When C₇H₁₀N₂O₂ in P1̄ (under 4 GPa pressure) is calculated with r2SCAN+D3(BJ) (remark: without LO-TO splitting), the top optical phonon is 3254 cm⁻¹.

We ran PET-OMat-S (machine-learned potential) on Co₂Cr in Cmcm (remark: without LO-TO splitting) and found that its top optical phonon is 290 cm⁻¹.

We ran MACE-MPA-0 (machine-learned potential) on Hf₂TaPb₃O₉ in P3̄m1 (remark: without LO-TO splitting) and found that its top optical phonon is 695 cm⁻¹.

We ran PBEsol+D3(BJ) on XeF₄ in I4/m (under 8 GPa pressure) (remark: without LO-TO splitting) and found that its top optical phonon is 536 cm⁻¹.

We ran MACE-MPA-0 (machine-learned potential) on Ru₅W in P6̄2m (remark: without LO-TO splitting) and found that its top optical phonon is 194 cm⁻¹.

When ZrTe₃Se in Ama2 is calculated with HSE (remark: without LO-TO splitting), the top optical phonon is 239 cm⁻¹.

When SnCa₂Te₃ in P3̄m1 is calculated with MACE-MPA-0 (machine-learned potential) (remark: without LO-TO splitting), the top optical phonon is 201 cm⁻¹.

We ran GGA-PBEsol on Al₆MnGe₂ in P6̄2m (remark: without LO-TO splitting) and found that its top optical phonon is 327 cm⁻¹.

We ran r²SCAN on NiMn₃Y₂Si₄ in P4̄m2 (remark: doubtful; without LO-TO splitting) and found that its top optical phonon is 407 cm⁻¹.

We ran MACE-MPA-0 (machine-learned potential) on HfScMg in I4mm (remark: without LO-TO splitting) and found that its top optical phonon is 227 cm⁻¹.

We ran SevenNet-0 (machine-learned potential) on Mn3CoNi4 in I4/mmm (remark: doubtful: it relaxed to a cell whose proportions differ from the given one's by over 8%; without LO-TO splitting) and found that its top optical phonon is 246 cm⁻¹.

We ran GGA-PBEsol on HfTaW2Ge2 in P4mm (remark: without LO-TO splitting) and found that its top optical phonon is 255 cm⁻¹.

We ran GGA-PBEsol on Ti4Ru3 in R-3 (remark: without LO-TO splitting) and found that its top optical phonon is 320 cm⁻¹.

When ordered Ga₀.₂₅Al₀.₇₅As in R3m (biaxial ε∥ = -3%, (0001) plane) is calculated with GGA-PBEsol (remark: without LO-TO splitting), the top optical phonon is 391 cm⁻¹.

We ran HSE12s on PdCu2Ag in P4/mmm (remark: without LO-TO splitting) and found that its top optical phonon is 207 cm⁻¹.

We ran MACE-MPA-0 (machine-learned potential) on Pd₅Mn in Cmmm (remark: without LO-TO splitting) and found that its top optical phonon is 196 cm⁻¹.